DFT results

Si, gallium–vacancy pair (VSi–GaSi), charge 0, spin 1/2, about Cs symmetry, nucleus: Si with 4 Si at 2.36 Å, 3.83 Å from the atom with the most spin | r²SCAN on HSE06 geometries | spin-up minus spin-down electron count in the atom's Voronoi cell 0.033 electrons